| compound | case | theory | remark | result |
|---|---|---|---|---|
| thermal ALD process for TiSi2 with a Ti(C6H6)2 dose, then a SiH2I2 dose, on Si/Ti-terminated C54-TiSi2(131) (cell axes a < b < c) | doses: 10 Pa for 2 s then 100 Pa for 10 s, with 5 s purges | a mean-field microkinetic model on RPBE//rev-vdW-DF2 (worse than guessing on published processes) | this model missed its lab check; the model has no sink for the precursor's carbon, so any that stays limits growth; saturation is unsure, as dense layers rebuild the surface; no growth of TiSi2; that may be false, as this functional puts deposition too far uphill | net Si growth per cycle at 400 °C 0.00 atoms/nm²; net Ti growth per cycle at 400 °C 0.00 atoms/nm² |
| thermal ALD of WSi2 on Si-terminated tetragonal WSi2(112) from W((CH3)3CN)2(N(CH3)2)2, then Si3H8 | doses: 10 Pa for 2 s then 100 Pa for 10 s, with 5 s purges | a mean-field microkinetic model on r2SCAN+rVV10//rev-vdW-DF2 (worse than guessing on published processes) | this model missed its lab check; growth from the precursor alone may be false; the model has no sink for the precursor's carbon, so any that stays limits growth; saturation is unsure, as dense layers rebuild the surface; no growth of WSi2, with solid Si3N4 favoured; that may be false, as this functional puts deposition too far uphill; not yet steady | net Si growth per cycle at 300 °C 0.032 atoms/nm²; net W growth per cycle at 300 °C 0.016 atoms/nm² |
| thermal ALD of ZrSi2 on Si-terminated ZrSi2(021) (axes c < a < b) from Zr(CH3)2Cp2, then SiH3N(CH3)2 | doses: 10 Pa for 2 s then 100 Pa for 10 s, with 5 s purges | a mean-field microkinetic model on RPBE//rev-vdW-DF2 (worse than guessing on published processes) | this model missed its lab check; the model has no sink for the precursor's carbon, so any that stays limits growth; saturation is unsure, as dense layers rebuild the surface; no growth of ZrSi2; that may be false, as this functional puts deposition too far uphill | net Si growth per cycle at 400 °C 0.00 atoms/nm²; net Zr growth per cycle at 400 °C 0.00 atoms/nm² |